Relaxed structures from a DFT study of an In vacancy near the interface of Al2O3 on cation-terminated In0.5Ga0.5As(001)

They can include metastable forms and reference structures, such as a clean host or a free molecule. Learned potentials proposed many of the starting structures, and made any amorphous part.

A periodic cell (Al58As48Ga28H2In27O98, charge +1), relaxed in r2SCAN:
261
Lattice="11.849 0 0 0 11.7451 0 0.4268 0.5867 31.418" pbc="T T T"
O 0.131 3.961 0.019
In 6.484 5.661 0.052
O 7.918 10.655 0.114
In 0.537 11.713 0.09
In 10.902 6.436 0.494
In 6.118 11.741 0.531
H 3.183 1.785 0.705
Ga 8.983 9.326 0.838
Ga 2.934 9.001 0.882
As 4.427 4.599 1.414
As 7.7 1.844 1.501
Ga 0.712 3.374 1.606
As 2.095 1.431 1.681
As 1.546 7.264 1.735
As 7.612 7.505 1.746
As 10.667 10.744 1.876
As 4.469 10.491 2.035
In 6.102 3.438 3.017
Ga 9.357 6.246 2.996
Ga 9.172 0.471 3.07
Ga 3.244 6.054 3.071
In 6.134 8.947 3.336
In 0.308 9.059 3.254
Ga 3.293 0.278 3.523
As 11.485 4.044 3.64
As 7.863 4.747 4.495
As 10.537 1.947 4.631
As 7.794 10.646 4.566
As 4.69 1.874 4.694
As 1.814 4.672 4.711
As 4.434 7.544 4.729
As 10.482 7.681 4.698
As 1.834 10.54 4.782
In 0.231 0.347 6.136
In 6.207 0.294 6.139
Ga 9.066 3.302 6.12
In 6.21 6.131 6.056
Ga 9.094 9.17 6.099
Ga 3.198 3.173 6.178
In 0.252 6.244 6.193
Ga 3.192 9.087 6.234
As 1.806 1.776 7.65
As 7.75 1.806 7.612
As 4.55 4.718 7.565
As 10.459 4.732 7.595
As 7.721 7.677 7.559
As 4.57 10.595 7.617
As 10.435 10.638 7.578
As 1.808 7.684 7.699
Ga 9.084 6.207 9.043
Ga 3.171 0.29 9.092
Ga 9.088 0.33 9.09
In 6.111 3.248 9.081
In 0.174 3.254 9.101
Ga 3.187 6.165 9.077
In 6.122 9.095 9.095
In 0.146 9.156 9.099
As 1.78 4.741 10.539
As 7.715 4.748 10.524
As 7.719 10.582 10.541
As 4.512 1.779 10.551
As 10.445 1.767 10.579
As 4.529 7.608 10.564
As 10.428 7.636 10.555
As 1.76 10.602 10.551
In 6.136 0.324 12.014
Ga 3.118 3.257 11.988
Ga 9.065 3.273 11.999
Ga 3.086 9.063 11.96
Ga 9.04 9.08 12.016
In 0.172 0.29 12.084
In 0.177 6.175 12.062
In 6.135 6.167 12.074
As 4.469 10.534 13.343
As 7.698 1.849 13.476
As 1.732 1.861 13.483
As 4.489 4.683 13.483
As 10.43 4.682 13.531
As 1.736 7.676 13.541
As 10.384 10.517 13.49
As 7.725 7.627 13.569
Ga 3.135 0.292 14.737
Ga 9.04 0.315 14.877
Ga 3.111 6.142 14.926
In 6.036 9.154 14.894
In 6.027 3.21 15.012
In 11.976 3.239 15.104
Ga 9.079 6.099 15.058
In 11.857 9.008 15.063
As 1.66 10.723 16.193
As 4.535 1.495 16.335
As 7.499 10.795 16.294
As 4.537 7.584 16.382
As 10.397 1.605 16.493
As 7.704 4.561 16.522
As 1.816 4.73 16.48
As 10.424 7.462 16.683
Ga 2.929 9.071 17.41
Ga 8.776 9.126 17.483
Ga 3.085 2.917 17.629
In 6.445 6.438 17.791
In 0.445 0.485 18
Ga 8.897 2.823 18.017
O 1.546 8.023 18.142
In 6.094 0.402 18.279
In 0.54 6.193 18.303
O 7.401 8.167 18.375
O 1.627 2.132 18.579
O 7.848 1.515 18.941
O 4.343 3.336 18.953
H 9.661 3.693 19.049
O 2.823 10.044 19.09
O 8.747 10.182 19.109
O 3.345 6.016 19.512
O 4.352 0.712 19.618
Al 1.365 9.005 19.577
Al 7.229 9.298 19.742
O 5.738 10.257 19.662
O 0.72 4.62 19.764
Al 4.573 4.848 19.789
O 6.061 5.843 19.786
O 11.511 9.346 19.821
O 11.651 11.775 19.932
Al 1.155 2.955 20.067
Al 10.191 10.643 20.109
Al 4.055 10.797 20.148
O 11.803 6.964 20.463
Al 4.386 2.257 20.585
Al 8.012 1.489 20.761
O 11.479 2.503 20.847
O 6.28 2.222 20.93
O 2.276 8.333 20.941
Al 3.09 6.816 20.995
O 9.575 0.497 21.121
O 2.601 2.922 21.089
Al 0.456 5.514 21.245
O 7.199 8.215 21.184
Al 11.015 8.342 21.319
O 4.745 4.039 21.385
Al 6.199 6.72 21.355
O 9.601 9.54 21.393
O 8.57 3.105 21.526
Al 11.43 0.829 21.604
O 3.203 10.631 21.807
Al 6.723 3.698 21.936
Al 10.3 3.29 21.955
O 2.121 5.663 22
O 4.548 6.918 21.982
O 7.348 11.949 21.955
O 4.311 1.222 22.201
O 10.956 4.917 22.235
O 1.245 0.92 22.39
Al 3.071 4.075 22.428
O 6.92 5.449 22.371
O 9.9 7.397 22.462
Al 8.502 8.559 22.477
O 0.345 9.058 22.504
Al 2.165 9.255 22.464
Al 5.989 1.106 22.647
Al 8.98 11.511 22.815
Al 2.878 12.118 22.822
O 10.863 11.454 23.032
O 10.992 2.354 23.293
O 6.533 2.709 23.401
Al 10.255 6.032 23.484
O 1.6 3.739 23.599
O 2.884 8.095 23.623
O 4.139 4.729 23.722
O 8.553 9.971 23.654
Al 1.01 2.065 23.774
Al 3.8 6.546 23.795
O 7.606 7.697 23.824
Al 11.802 10.216 23.8
O 8.825 1.162 24
Al 7.21 6.011 24.065
O 1.78 10.313 24.082
O 8.926 5.185 24.255
O 6.153 0.479 24.443
O 2.792 1.26 24.383
O 11.723 6.351 24.453
Al 7.324 1.783 24.658
Al 1.169 5.109 24.702
O 5.303 6.809 24.69
Al 10.3 1.675 24.925
Al 2.382 8.946 25.093
Al 8.161 8.947 25.072
O 12.079 1.427 25.219
O 2.589 5.971 25.239
O 11.003 9.536 25.212
Al 5.017 4.595 25.255
O 6.773 4.769 25.264
O 6.338 9.558 25.384
O 9.457 7.569 25.562
Al 8.519 4.152 25.708
Al 11.383 7.749 25.715
O 10.215 3.34 25.849
Al 5.386 8.159 25.848
Al 3.693 1.431 25.898
Al 6.078 11.222 25.919
O 4.623 2.986 26.013
O 7.831 2.528 26.14
O 1.222 8.304 26.232
O 3.714 8.704 26.209
O 9.732 0.501 26.334
O 1.032 4.282 26.284
O 4.572 11.803 26.615
O 8.561 9.713 26.669
Al 10.261 10.472 26.654
Al 0.773 0.975 26.781
O 4.446 5.348 26.871
Al 2.557 5.106 27.021
O 12.093 11.115 27.022
O 2.388 1.466 27.139
Al 11.464 3.609 27.087
O 11.108 6.553 27.085
Al 9.349 6.661 27.059
O 6.513 7.465 27.063
O 8.66 5.058 27.249
O 6.935 12.062 27.286
Al 8.423 1.301 27.436
Al 2.591 8.038 27.591
O 11.588 1.984 27.839
Al 4.762 3.661 27.767
O 1.843 6.428 28.021
Al 7.584 8.849 28.01
Al 5.503 6.36 28.111
O 3.023 3.809 28.234
O 10.814 9.369 28.154
O 4.123 7.531 28.441
O 6.007 9.709 28.406
Al 5.358 12.129 28.416
O 6.106 4.675 28.489
Al 12.024 6.183 28.52
O 8.792 7.473 28.454
Al 0.428 10.235 28.508
O 4.835 2.12 28.581
Al 7.822 4.419 28.681
O 11.712 4.435 28.689
O 2.016 9.448 28.675
Al 2.99 1.961 28.792
O 8.383 2.742 28.793
O 9.248 12.149 28.875
Al 10.83 1.077 29.172
O 3.63 11.906 29.203
Al 9.943 8.462 29.449
Al 5.191 8.554 29.422
O 8.422 9.558 29.452
O 6.196 7.129 29.727
O 11.944 11.553 29.67
O 11.257 7.06 29.786
Al 3.023 10.424 29.796
Al 8.053 11.193 29.787
O 6.477 12.015 29.878
O 1.641 2.184 29.998
Al 12.236 3.444 30.078
O 10.749 2.406 30.396
O 8.263 4.812 30.377
O 4.223 9.371 30.597
Ga 8.941 3.033 30.655
O 10.421 8.893 31.125
O 2.162 10.639 31.305

A periodic cell (Al58As48Ga28H2In27O98, charge +1), relaxed in r2SCAN:
261
Lattice="11.849 0 0 0 11.7451 0 0.4268 0.5867 31.418" pbc="T T T"
In 0.517 0.13 0.117
O 7.884 10.658 0.129
In 11.028 6.079 0.413
In 6.07 0.021 0.514
Ga 8.974 9.308 0.797
Ga 3.406 2.897 0.901
Ga 2.904 9.074 0.904
As 7.709 1.817 1.492
As 4.597 4.852 1.571
As 1.511 7.298 1.69
As 7.564 7.537 1.769
As 10.658 10.736 1.836
As 1.657 1.705 2.059
As 4.401 10.582 2.058
Ga 9.412 6.233 2.776
Ga 9.199 0.439 3.077
As 0.166 3.343 3.144
In 6.202 3.36 3.093
Ga 3.056 6.108 3.162
In 0.27 9.056 3.233
In 6.049 8.993 3.336
Ga 3.14 0.332 3.535
As 7.946 4.77 4.451
As 7.803 10.597 4.544
As 10.606 1.871 4.624
As 10.445 7.615 4.615
As 4.681 1.829 4.685
As 1.772 4.508 4.651
As 4.429 7.5 4.726
As 1.814 10.477 4.8
In 6.238 6.083 6.028
In 6.213 0.244 6.12
Ga 9.129 3.3 6.06
In 0.183 6.128 6.077
Ga 9.101 9.1 6.073
In 0.213 0.266 6.168
Ga 3.233 3.16 6.179
Ga 3.176 9.027 6.234
As 7.795 1.77 7.546
As 7.72 7.635 7.548
As 1.819 1.737 7.621
As 4.582 4.687 7.561
As 10.462 4.689 7.604
As 1.773 7.559 7.616
As 4.566 10.55 7.598
As 10.427 10.552 7.587
In 6.148 3.191 9.047
Ga 9.08 6.17 9.039
Ga 3.176 0.254 9.075
Ga 9.093 0.283 9.066
In 0.196 3.205 9.091
Ga 3.184 6.119 9.053
In 0.16 9.058 9.064
In 6.123 9.061 9.083
As 4.529 1.742 10.526
As 1.788 4.702 10.53
As 7.717 4.704 10.514
As 4.521 7.572 10.541
As 1.759 10.544 10.51
As 7.718 10.55 10.529
As 10.448 1.726 10.559
As 10.43 7.589 10.553
Ga 3.09 9.033 11.945
In 6.139 0.291 12.007
Ga 3.133 3.22 11.972
Ga 9.074 3.237 11.988
Ga 9.044 9.047 12.004
In 0.179 0.242 12.053
In 0.184 6.134 12.059
In 6.131 6.131 12.054
As 4.469 10.505 13.334
As 1.737 1.82 13.459
As 7.703 1.819 13.467
As 10.434 4.646 13.527
As 4.492 4.652 13.474
As 1.74 7.648 13.53
As 10.389 10.487 13.477
As 7.723 7.594 13.552
Ga 3.139 12.011 14.731
Ga 9.048 0.286 14.868
Ga 3.116 6.117 14.918
In 6.043 9.128 14.885
In 6.035 3.185 15.007
Ga 9.082 6.073 15.048
In 11.987 3.204 15.091
In 11.865 8.986 15.055
As 1.662 10.706 16.191
As 4.535 1.477 16.332
As 7.5 10.777 16.285
As 4.54 7.565 16.377
As 10.403 1.579 16.485
As 7.706 4.545 16.519
As 1.817 4.709 16.471
As 10.424 7.445 16.674
Ga 2.934 9.057 17.41
Ga 8.782 9.117 17.481
Ga 3.091 2.906 17.63
In 6.453 6.429 17.789
In 0.454 0.475 18.004
Ga 8.904 2.804 18.008
O 1.55 8.013 18.143
In 6.097 0.394 18.28
In 0.543 6.184 18.292
O 7.406 8.16 18.373
O 1.632 2.126 18.581
O 7.85 1.506 18.939
O 4.348 3.336 18.951
H 9.676 3.673 19.035
O 2.829 10.036 19.088
O 8.753 10.178 19.105
O 3.354 6.021 19.51
O 4.354 0.712 19.621
Al 1.367 8.998 19.578
Al 7.235 9.297 19.738
O 5.743 10.258 19.658
O 0.728 4.622 19.759
Al 4.578 4.849 19.787
O 6.067 5.844 19.785
O 11.514 9.349 19.82
O 11.656 11.778 19.937
Al 1.162 2.955 20.068
Al 10.195 10.647 20.111
Al 4.056 10.798 20.149
O 11.81 6.97 20.463
Al 4.392 2.258 20.588
Al 8.016 1.492 20.762
O 11.485 2.506 20.848
O 6.286 2.225 20.928
O 2.279 8.338 20.945
Al 3.099 6.823 20.991
O 9.579 0.501 21.121
O 2.608 2.929 21.089
Al 0.466 5.519 21.24
O 7.205 8.219 21.183
Al 11.02 8.348 21.321
O 4.754 4.043 21.384
Al 6.204 6.725 21.353
O 9.605 9.543 21.394
O 8.578 3.109 21.521
Al 11.436 0.834 21.608
O 3.206 10.64 21.808
Al 6.729 3.702 21.933
Al 10.306 3.294 21.955
O 2.129 5.671 21.996
O 4.554 6.933 21.981
O 7.353 11.957 21.961
O 4.317 1.228 22.207
O 10.967 4.922 22.23
O 1.252 0.928 22.396
Al 3.078 4.083 22.43
O 6.931 5.455 22.366
O 9.902 7.402 22.463
Al 8.504 8.566 22.479
O 0.346 9.067 22.509
Al 2.166 9.266 22.465
Al 5.995 1.114 22.656
Al 8.983 11.52 22.821
Al 2.884 12.125 22.833
O 10.866 11.462 23.034
O 10.998 2.362 23.296
O 6.546 2.718 23.4
Al 10.273 6.037 23.478
O 1.605 3.75 23.598
O 2.888 8.113 23.629
O 4.145 4.75 23.715
O 8.555 9.978 23.656
Al 1.016 2.075 23.778
Al 3.797 6.563 23.789
O 7.6 7.706 23.824
Al 11.805 10.227 23.805
O 8.832 1.171 24.009
Al 7.246 6.01 24.054
O 1.783 10.329 24.082
O 8.944 5.188 24.247
O 6.16 0.494 24.449
O 2.797 1.278 24.393
O 11.733 6.365 24.449
Al 7.331 1.798 24.665
Al 1.177 5.118 24.704
O 5.286 6.811 24.71
Al 10.308 1.684 24.932
Al 2.385 8.964 25.1
Al 8.158 8.958 25.077
O 12.086 1.43 25.221
O 2.595 5.985 25.237
O 11.003 9.55 25.218
Al 5.022 4.663 25.256
O 6.787 4.791 25.263
O 6.332 9.573 25.388
O 9.449 7.584 25.565
Al 8.535 4.165 25.709
Al 11.385 7.763 25.714
Al 3.694 1.476 25.91
O 10.225 3.35 25.85
Al 5.378 8.175 25.855
Al 6.077 11.24 25.926
O 4.616 3.041 26.01
O 7.839 2.546 26.148
O 1.221 8.329 26.239
O 3.71 8.731 26.224
O 9.735 0.511 26.346
O 1.046 4.294 26.285
O 4.575 11.841 26.62
O 8.559 9.727 26.674
Al 10.264 10.484 26.669
Al 0.783 0.986 26.787
O 4.45 5.391 26.888
Al 2.561 5.136 27.024
O 12.105 11.126 27.03
Al 11.479 3.614 27.091
O 11.108 6.573 27.074
Al 9.351 6.687 27.069
O 6.501 7.495 27.081
O 2.388 1.515 27.156
O 8.665 5.079 27.244
O 6.941 12.081 27.289
Al 8.432 1.314 27.444
Al 2.576 8.078 27.613
O 11.594 1.991 27.833
Al 4.771 3.703 27.762
O 1.843 6.455 28.016
Al 7.579 8.877 28.021
Al 5.489 6.402 28.128
O 10.803 9.409 28.183
O 3.038 3.855 28.257
O 5.999 9.741 28.418
Al 5.354 12.17 28.411
O 6.111 4.717 28.507
Al 12.024 6.183 28.51
O 8.779 7.487 28.469
O 4.106 7.569 28.466
Al 0.416 10.277 28.538
O 4.845 2.158 28.56
Al 7.827 4.441 28.671
O 11.7 4.442 28.67
O 2.006 9.495 28.715
Al 2.99 2.024 28.815
O 8.387 2.771 28.807
O 9.258 12.188 28.902
Al 10.844 1.131 29.186
O 3.621 11.972 29.21
Al 5.159 8.61 29.438
Al 9.954 8.461 29.474
O 8.421 9.582 29.459
O 11.253 7.083 29.747
O 6.164 7.176 29.747
O 11.97 11.618 29.688
Al 2.994 10.509 29.827
Al 8.053 11.218 29.796
O 6.474 12.046 29.87
O 1.664 2.305 30.085
Al 12.225 3.597 30.181
O 10.768 2.452 30.422
O 8.293 4.851 30.365
O 4.187 9.434 30.612
Ga 8.963 3.057 30.659
O 10.384 8.81 31.162
H 4.563 2.54 31.297
O 0.487 4.813 31.379
In 7.097 6.363 31.386
O 2.191 10.815 31.361

A periodic cell (Al58As48Ga28H2In27O98, net moment 1 μB), relaxed in r2SCAN:
261
Lattice="11.849 0 0 0 11.7451 0 0.4268 0.5867 31.418" pbc="T T T"
In 0.472 0.08 0.036
Ga 9.078 3.108 0.118
O 0.623 4.076 0.054
O 7.858 10.572 0.144
In 11.313 6.56 0.29
In 6.135 0.052 0.492
Ga 2.9 9.133 0.842
Ga 8.993 9.301 0.875
H 2.843 2.083 1.047
As 4.693 4.92 1.61
As 7.682 1.775 1.68
As 10.143 4.718 1.745
As 1.54 7.418 1.775
As 7.577 7.471 1.812
As 1.69 1.546 1.87
Ga 0.508 3.691 1.906
As 10.579 10.796 1.893
As 4.392 10.613 2.004
In 6.049 3.279 3.123
Ga 3.084 6.091 3.219
Ga 9.146 0.442 3.304
In 6.015 9 3.298
In 0.12 9.093 3.278
Ga 8.871 6.083 3.386
Ga 3.033 0.265 3.512
As 1.581 4.483 4.3
As 10.54 2.047 4.503
As 7.694 10.558 4.605
As 4.515 1.787 4.694
As 4.367 7.59 4.721
As 10.329 7.597 4.692
As 7.563 4.602 4.807
As 1.653 10.512 4.847
Ga 2.976 3.194 6.006
In 0.137 6.006 5.967
In 6.078 0.225 6.131
In 11.804 0.387 6.075
Ga 9.061 3.114 6.127
Ga 8.97 9.085 6.142
In 5.965 6.12 6.2
Ga 3.032 9.043 6.237
As 1.673 1.736 7.559
As 7.639 1.712 7.62
As 4.321 4.627 7.569
As 10.366 4.66 7.573
As 1.64 7.511 7.571
As 7.6 7.617 7.608
As 4.44 10.536 7.615
As 10.329 10.557 7.59
Ga 3.042 0.274 9.035
In 5.986 3.188 9.03
Ga 9 6.134 9.029
In 11.908 9.038 9.023
Ga 8.972 0.238 9.089
In 11.942 3.192 9.066
Ga 3.021 6.101 9.06
In 6.006 9.064 9.109
As 4.404 1.728 10.527
As 10.349 1.709 10.547
As 7.609 4.679 10.491
As 4.403 7.547 10.534
As 10.34 7.575 10.543
As 1.657 10.529 10.483
As 1.657 4.683 10.553
As 7.613 10.524 10.568
Ga 2.998 9.03 11.928
In 11.938 0.229 12.03
In 6.039 0.297 12.005
Ga 3.033 3.212 11.97
Ga 8.979 3.218 11.967
In 6.045 6.124 12.034
Ga 8.962 9.023 12.006
In 11.93 6.134 12.065
As 4.386 10.492 13.33
As 1.654 1.799 13.453
As 7.626 1.807 13.466
As 4.415 4.641 13.464
As 10.345 4.629 13.521
As 1.664 7.64 13.526
As 7.647 7.57 13.55
As 10.315 10.471 13.473
Ga 3.07 12.005 14.727
Ga 8.989 0.282 14.861
Ga 3.054 6.114 14.906
In 5.984 9.128 14.868
In 5.968 3.185 14.994
Ga 9.011 6.054 15.046
In 11.807 8.985 15.048
In 11.927 3.203 15.075
As 1.608 10.697 16.194
As 4.493 1.461 16.319
As 7.457 10.759 16.282
As 4.497 7.556 16.361
As 10.363 1.571 16.476
As 7.641 4.535 16.518
As 1.768 4.701 16.463
As 10.377 7.43 16.664
Ga 2.904 9.052 17.393
Ga 8.757 9.111 17.479
Ga 3.074 2.907 17.617
In 6.416 6.441 17.783
In 0.428 0.485 18.001
Ga 8.877 2.811 17.989
O 1.533 7.999 18.14
In 6.086 0.391 18.267
In 0.501 6.183 18.285
O 7.382 8.161 18.378
O 1.625 2.123 18.577
O 7.85 1.494 18.921
O 4.34 3.331 18.936
H 9.652 3.69 19.006
O 2.828 10.021 19.076
O 8.759 10.167 19.104
O 3.383 6.024 19.502
O 4.347 0.704 19.599
Al 1.37 8.983 19.576
Al 7.236 9.297 19.746
O 5.742 10.253 19.663
O 0.743 4.626 19.753
Al 4.592 4.839 19.777
O 6.084 5.831 19.783
O 11.522 9.344 19.824
O 11.671 11.77 19.937
Al 1.171 2.958 20.063
Al 10.206 10.643 20.11
Al 4.055 10.788 20.135
O 11.815 6.965 20.46
Al 4.393 2.248 20.573
Al 8.029 1.481 20.743
O 11.49 2.504 20.823
O 6.293 2.213 20.9
O 2.29 8.321 20.938
Al 3.122 6.814 20.989
O 9.593 0.495 21.106
O 2.617 2.933 21.086
Al 0.486 5.518 21.237
O 7.22 8.214 21.187
Al 6.223 6.716 21.35
Al 11.032 8.345 21.325
O 4.771 4.032 21.371
O 9.615 9.54 21.395
O 8.589 3.102 21.499
Al 11.453 0.84 21.611
O 3.216 10.623 21.791
Al 10.319 3.289 21.942
Al 6.734 3.697 21.908
O 7.367 11.94 21.93
O 2.149 5.661 21.986
O 4.576 6.93 21.98
O 4.325 1.206 22.178
O 10.986 4.915 22.222
O 1.272 0.928 22.386
Al 3.096 4.082 22.434
O 6.953 5.447 22.357
O 9.926 7.397 22.467
Al 8.523 8.56 22.486
O 0.365 9.056 22.512
Al 2.183 9.25 22.457
Al 6.004 1.098 22.619
Al 9.007 11.508 22.804
Al 2.894 12.105 22.823
O 10.89 11.447 23.012
O 11.032 2.343 23.265
O 6.544 2.707 23.363
Al 10.31 6.03 23.481
O 1.635 3.751 23.616
O 2.904 8.099 23.626
O 4.186 4.749 23.703
O 8.58 9.973 23.657
Al 1.056 2.068 23.786
Al 3.836 6.561 23.8
O 7.634 7.698 23.83
Al 11.833 10.23 23.803
O 8.867 1.174 23.959
Al 7.29 5.999 24.045
O 1.819 10.337 24.057
O 8.976 5.185 24.238
O 6.189 0.475 24.396
O 2.82 1.284 24.367
O 11.78 6.358 24.439
Al 7.359 1.787 24.605
Al 1.213 5.108 24.74
O 5.314 6.822 24.722
Al 10.338 1.702 24.914
Al 2.422 8.981 25.087
Al 8.197 8.954 25.086
O 12.115 1.457 25.234
Al 5.066 4.639 25.248
O 11.047 9.558 25.224
O 6.824 4.789 25.25
O 2.659 5.949 25.259
O 6.373 9.565 25.391
O 9.501 7.575 25.558
Al 8.571 4.151 25.71
Al 11.425 7.766 25.699
O 10.277 3.378 25.81
Al 3.703 1.47 25.894
Al 5.421 8.171 25.881
Al 6.094 11.242 25.879
O 4.652 3.022 25.996
O 7.865 2.529 26.068
O 1.266 8.312 26.207
O 3.751 8.763 26.207
O 9.774 0.507 26.287
O 1.069 4.316 26.333
O 4.59 11.829 26.573
O 8.611 9.716 26.681
Al 10.312 10.511 26.68
Al 0.757 1.058 26.843
O 4.562 5.364 26.905
Al 2.646 5.122 27.036
O 12.132 11.174 27.036
O 2.406 1.522 27.141
Al 11.461 3.683 27.132
O 11.162 6.548 27.052
Al 9.397 6.659 27.056
O 6.599 7.48 27.065
O 6.958 12.078 27.232
O 8.742 5.052 27.255
Al 8.483 1.282 27.377
Al 2.629 8.101 27.59
Al 4.879 3.677 27.76
O 11.571 2.074 27.878
O 1.94 6.469 27.999
Al 7.642 8.851 28.016
Al 5.631 6.342 28.117
O 3.134 3.844 28.245
O 10.838 9.464 28.196
O 4.197 7.561 28.398
O 6.065 9.718 28.419
Al 5.414 12.141 28.382
O 8.831 2.674 28.536
O 6.297 4.624 28.481
Al 12.126 6.221 28.46
O 8.877 7.475 28.463
O 4.916 2.13 28.553
Al 0.394 10.413 28.591
Al 8.041 4.223 28.71
O 1.989 9.528 28.667
Al 3.067 1.997 28.779
O 11.83 4.502 28.752
O 9.242 12.061 28.846
Al 10.572 1.419 29.229
O 3.698 11.929 29.159
Al 9.998 8.5 29.449
Al 5.215 8.574 29.419
O 8.438 9.515 29.501
O 6.224 7.134 29.73
O 11.434 7.21 29.674
O 11.79 11.782 29.681
Al 3.041 10.476 29.752
Al 8.07 11.165 29.799
O 6.509 12.025 29.858
O 1.761 2.222 29.996
Al 0.622 3.571 30.17
O 8.381 4.761 30.412
O 10.876 2.651 30.594
O 4.202 9.389 30.572
O 10.429 8.828 31.175
O 2.133 10.746 31.23
In 7.132 6.293 31.369
